Q: What does GGA-PBEsol give for MgCd3SeTe2S (space group Pm) (remark: without LO-TO splitting)?
A: The maximum zone-center phonon frequency (no LO-TO splitting) is 332 cm⁻¹.

Task: estimate the HSE06 result for PtIn2 (space group Fm-3m) (+2.4% biaxial strain in the (111) plane, other dimensions held) (remark: without LO-TO splitting).
Answer: maximum zone-center phonon frequency (no LO-TO splitting) 126 cm⁻¹

Q: What does r²SCAN give for LiNbO3-type ZnTiO3 (space group R3c) (+1.6% uniaxial strain along [1-100], other dimensions held) (remark: without LO-TO splitting)?
A: The maximum zone-center phonon frequency (no LO-TO splitting) is 770 cm⁻¹.

Q: What does HSE06 give for BaAg2GeSSe3 (space group P1) (-2% uniaxial strain along [100]) (remark: without LO-TO splitting)?
A: The maximum zone-center phonon frequency (no LO-TO splitting) is 388 cm⁻¹.

Task: estimate the HSE06 result for NbAl (space group Fd-3m) (remark: without LO-TO splitting).
Answer: maximum zone-center phonon frequency (no LO-TO splitting) 307 cm⁻¹

Task: estimate the GGA-PBEsol result for MgB2C2 (space group Pnnm) (remark: without LO-TO splitting).
Answer: maximum zone-center phonon frequency (no LO-TO splitting) 1157 cm⁻¹

Q: What does r²SCAN+rVV10 give for Hf2TiS5Se (space group Cm) (remark: without LO-TO splitting)?
A: The maximum zone-center phonon frequency (no LO-TO splitting) is 343 cm⁻¹.

Task: estimate the r²SCAN result for BaBi2ZrO6 (space group R-3) (at 3 GPa) (remark: without LO-TO splitting).
Answer: maximum zone-center phonon frequency (no LO-TO splitting) 659 cm⁻¹

Q: What does GGA-PBEsol give for LiZn2AlSe4 (space group I-42m) (remark: without LO-TO splitting)?
A: The maximum zone-center phonon frequency (no LO-TO splitting) is 370 cm⁻¹.

Q: What does HSE06+D3(BJ) give for Pb2Ca2IBr7 (space group Cm) (remark: without LO-TO splitting)?
A: The maximum zone-center phonon frequency (no LO-TO splitting) is 221 cm⁻¹.

Task: estimate the PET-MAD-S 1.6 (machine-learned potential) result for AgBiF4 (space group I4_1/amd) (+0.8% biaxial strain in the (001) plane) (remark: without LO-TO splitting).
Answer: maximum zone-center phonon frequency (no LO-TO splitting) 419 cm⁻¹

Q: What does GGA-PBEsol give for SrZrAs2O8 (space group C2/m) (at 4 GPa) (remark: without LO-TO splitting)?
A: The maximum zone-center phonon frequency (no LO-TO splitting) is 926 cm⁻¹.

Q: What does SevenNet-l3i5 (machine-learned potential) give for SrMgC2O6 (space group R-3) (remark: without LO-TO splitting)?
A: The maximum zone-center phonon frequency (no LO-TO splitting) is 1406 cm⁻¹.

Q: What does PET-MAD-S 1.6 (machine-learned potential) give for RuCuGa2 (space group P4/mmm) (remark: without LO-TO splitting)?
A: The maximum zone-center phonon frequency (no LO-TO splitting) is 239 cm⁻¹.

Task: estimate the GGA-PBEsol result for Na3HF2 (space group P-3m1) (remark: without LO-TO splitting).
Answer: maximum zone-center phonon frequency (no LO-TO splitting) 871 cm⁻¹

Q: What does GGA-PBEsol give for LaCuHfS4 (space group Imma) (remark: without LO-TO splitting)?
A: The maximum zone-center phonon frequency (no LO-TO splitting) is 342 cm⁻¹.